Computed values

| formula | case | functional | remark | s-projected atomic spin population (PAW sphere) [electrons] | atomic p spin population (PAW sphere) [electrons] | atomic d spin population ρ$_d$ within the PAW radius [electrons] |
|---|---|---|---|---|---|---|
| amorphous InGaZnO$_4$ | In atom (neighbours O at 2.09, 2.17, 2.25, 2.26 and 2.50 Å; nearest metal Zn at 3.22 Å; 2.15 Å from the defect) with the most spin in its sphere at an O vacancy with one H 4.1 Å away (charge 0; as H on metal; the missing O was bonded to 2 In, 1 Ga and 1 Zn; the metals nearest to the vacant site are In at 1.9 Å, In at 2.1 Å, Zn at 2.2 Å, Ga at 3.3 Å and Ga at 3.4 Å) | HSE06 on r2SCAN geometries | a learned potential made the glass; it may ionize in a larger cell; this form is never the stable one in HSE06 | 0.136 | 0.076 | 0.007 |